Simulation summary

When Pt6CoNiGe4Si4 [Cm] is calculated with PBEsol (remark: doubtful: it includes the strain energy of another functional's geometry), the mixing energy relative to Pt$_3$NiGe$_2$Si$_2$ and Pt$_3$CoGe$_2$Si$_2$ in the Pm structure is -1.324 meV atom⁻¹.